Computed values

When Al2Na2PoTe3 [Fmm2] is calculated with DFT-PBEsol, the compression modulus is 25 GPa.

When C6N4 [P21/c] (at 1 GPa) is calculated with r2SCAN+D3(BJ), the volume per atom is 14.0 Å3/atom.

We ran WC on MoYN3 [Ama2] (biaxial ε∥ = -0.75%, (010) plane) and found that its computed minimum direct energy gap is 1.317 eV.

When MgRh2In [Fm-3m] (on the lattice of MgNi2In) is calculated with TM, the computed electronic band gap is 0.00 eV.